Calculated properties

Crystal  Space group  System  Method  Result
orthorhombic ordered Mg₀.₂₅Zn₀.₇₅O  Amm2, No. 38  -  MACE-MPA-0 (machine-learned potential)  ΔE relative to the I4̄2m configuration 0.441 meV/atom
monoclinic ZrWMo₂N₄  P2/m, No. 10  (010)-plane biaxial strain: -2%  PET-MAD-S 1.6 (machine-learned potential)  volume 10.3 Å^3/atom